Compound, Space group, System, Theory, Quadrupole coupling eQVzz/h of ⁶⁷Zn [MHz], Net spin on the atom (in its Voronoi cell) [electrons]
wurtzite zinc monoxide, P63mc, "substitutional phosphorus on the oxygen site, charge 0, spin 1/2, about C1 symmetry, nucleus: Zn with 3 O at 1.94 to 1.97 Å and 1 P at 2.27 Å, 2.27 Å from the atom with the most spin", DD-PBE0 on HSE06 geometries, 11.5, 0.057